First-principles data

At the optB88-vdW//rev-vdW-DF2 level, CH2C(O)CHC(CH2)O_ads on rhodium (211) (remark: the same calculation in rev-vdW-DF2 missed its lab check) shows a formation energy relative to CH4(g), H2O(g) and H2(g) of 4.15 eV. At the RPBE//rev-vdW-DF2 level, Mo(C2H5)F3_ads on molybdenum (110) (remark: the same calculation in rev-vdW-DF2 missed its lab check) shows a formation energy taking Mo(s), CH4(g), HF(g) and H2(g) as the reference states of -0.43 eV. At the r²SCAN level, low-density a-InGaZnO4 (5.53 g/cm³) with interstitial O (at a site where it rests at charge 0 as a peroxide ion, with O bonded to Zn at 1.89 Å, In at 2.10 Å, and O bonded to Ga at 1.88 Å, Zn at 2.13 Å, Fermi level at the conduction band minimum, against ½O2) (remark: a learned potential made the glass; not checked against measurements, and a related check on crystals missed; one site in one model; includes a lasting rearrangement of the glass) shows a formation energy of the defect in the -2 charge state of -0.44 eV. According to r2SCAN+rVV10//rev-vdW-DF2, ring-C5 adsorbed on Ru(0001) (ring-C5: a ring of bare carbon atoms) (remark: the same calculation in rev-vdW-DF2 missed its lab check) has an E_form using CH4 gas and H2 gas as references of 9.74 eV.